Calculated properties

r2SCAN+rVV10 gives P63/mmc BaAgP(10-10) on P42/mnm TiO2(100) a work of separation of 0.565 J/m², a shortest distance across of 2.14 Å and an interface dipole of -1.57 eV. r2SCAN+rVV10 predicts that β-MoTe2 (001) with a Mo (110) overlayer has a work of separation of 1.73 J/m², a shortest distance across of 2.65 Å and a contact potential of -0.180 eV.